| compound | symmetry | functional | density of states within about 0.2 eV of the Fermi energy [states/eV per atom] |
|---|---|---|---|
| tetragonal Ba2TiTaO6 | P4/mmm | DFT-LDA | 0.227 |